Computed values

Within PBEsol on rescaled r²SCAN geometries, an additional O atom in a-W₅₀Si₂₀N₃₀ (highest transition state along the easiest infinite diffusion path in a single cell, W neighbor distances 1.90/2.00/2.08 Å, no ZPVE) (remark: not checked against measurements; an unconverged hop may be higher; for H in metallic glasses such barriers are mostly above the measured ones; a learned potential made the glass) is found to have an activation energy of permeation (per atom, from triplet O2 gas) of -0.86 eV and an activation energy of diffusion of 2.78 eV. The Ga–Ti complex (Ga_Mg–Ti_Mg) in magnesium monoxide (charge -1, spin 1, about C2v symmetry, nucleus: O with 4 Mg at 1.90 to 2.11 Å and 1 Ti at 2.16 Å, 2.16 Å from the atom with the most spin, mean of 2 alike) was studied in r²SCAN on HSE06 geometries, where its quadrupole coupling eQVzz/h of ¹⁷O equals 1.90 MHz and its net spin on the atom (in its Voronoi cell) equals 0.046 electrons.